- monoclinic C6H8As2 in P21/c, at 2 GPa: r²SCAN+D3(BJ) average electron effective mass 0.38 m0
- La3LuSc2O9 in P3m1, -2% biaxial strain in the (0001) plane: r2SCAN average electron effective mass 1.74 m0
- NiCr2TiO6 in R3: r2SCAN (remark: doubtful) average electron effective mass 4.01 m0
- rhombohedral LaCrH6 in R-3m: optB86b-vdW (remark: not the ground state) average electron effective mass 0.45 m0
- tetragonal AlSiTaO6 in P42nm: PBEsol average electron effective mass 0.91 m0
- C10H8I2N2Pt in C2/c, at 4 GPa: HSE03 (remark: doubtful) average electron effective mass 2.41 m0
- CdPb3S3Se in R3m, on the lattice of MgPb3S3Se: PBEsol average electron effective mass 0.22 m0
- trigonal BeCdHgSe3 in P3m1: r2SCAN average electron effective mass 0.09 m0